Computed values

mBJ+SOC gives KTaO3 (Pm-3m) (remark: doubtful) a hole eff. mass (directional harmonic avg.) of 1.711 m0. GGA-PBEsol predicts that SiGe2P4 (P2_1/m, No. 11) has a formation energy from the elements of 0.19 eV per atom. DFT-LDA predicts that Co3Ni (P6_3/mmc, No. 194) (at a pressure of 8 GPa) has a net magnetic moment μ of 1.33 Bohr magnetons per atom. EAM (force field) gives Pt3PdCo4 (P4mm, No. 99) a lowest Γ-point phonon frequency excluding acoustic modes (imaginary reported as negative) of 52.80 cm-1. GGA-PBEsol predicts that InAlAsSb (P4/mmm, No. 123) has a bulk modulus of 70 GPa. SevenNet-l3i5 (machine-learned potential) gives CuPdCo2O4 (P2/m) an atomic volume of 11.4 A^3/atom. PET-OMat-S+D3(BJ) (machine-learned potential) predicts that strontium bromide (R-3m, No. 166) has a G_VRH of 7.07 GPa, an E_VRH of 18.29 GPa, a C11 of 32.55 GPa, a C12 of 11.46 GPa, a C13 of 11.50 GPa and a C33 of 13.51 GPa. BLYP predicts that La3RhAl3Sn2 (P-62m) (remark: doubtful: it includes the strain energy of another functional's geometry) has a formation energy from the elements of -0.68 eV per atom.